First-principles data

Calculations on C40 moly disilicide with HSE12s yield a calculated widest gap near the Fermi level of 0.512 eV and a calculated gap between filled and empty levels of 0.512 eV.
Calculations on Cs2InCrBr6 [Fm-3m] with DD-RSH-CAM (remark: not the ground state) yield a calculated widest gap near the Fermi level of 2.279 eV, a calculated gap between filled and empty levels of 2.279 eV and a largest spin moment on one atom of 3.121 μB.
With HSE06, we obtain for MgZnSn2As4 [I-4] a calculated widest gap near the Fermi level of 1.056 eV and a calculated gap between filled and empty levels of 1.056 eV.
Calculations on ordered Si3.5Ge2.5C [C2] with r2SCAN yield a calculated widest gap near the Fermi level of 0.703 eV and a calculated gap between filled and empty levels of 0.703 eV.
With PBEsol, we obtain for GaAl3P3As [Cm] (remark: doubtful: it relaxed to a cell whose proportions differ from the given one's by over 8%) a calculated widest gap near the Fermi level of 1.326 eV and a calculated gap between filled and empty levels of 1.326 eV.
Calculations on a neutral H interstitial in Y3Sc2In2N7 [R3m] (42-atom cell) with HSE06 yield a calculated widest gap near the Fermi level of 1.694 eV and a calculated gap between filled and empty levels of 0.000 eV.
Calculations on neutral Va_F (site 1 of 3) in VB2F8 [C2/m] (33-atom simulation cell) with HSE06+D3(BJ) yield a calculated widest gap near the Fermi level of 3.488 eV, a calculated gap between filled and empty levels of 3.488 eV, a net spin moment of the cell of 10 μB and a largest spin moment on one atom of 2.586 μB.
With HSE06, we obtain for MgCd2HgSe4 [I-42m] a calculated widest gap near the Fermi level of 1.647 eV and a calculated gap between filled and empty levels of 1.647 eV.